According to HSE06 hybrid DFT, tetragonal RbInHf₂O₆ (space group No. 123) has a theoretical minimum direct band gap of 3.239 eV.
At the MACE-MPA-0 (machine-learned potential) level, cubic BaTiSe₃ (space group No. 221) (remark: without LO-TO splitting) shows a highest Γ-point phonon frequency of 130 cm^-1.
At the DFT (PBEsol) level, tetragonal MnZn₂ (space group No. 123) (remark: not the ground state) shows an E_f of 0.3 eV atom⁻¹.
At the MACE-MPA-0 (machine-learned potential) level, monoclinic Cd₃Be₃Se₂Te₄ (space group No. 8) shows a lowest optical-branch frequency at the BZ center (negative for an imaginary mode) of 38.07 cm^-1.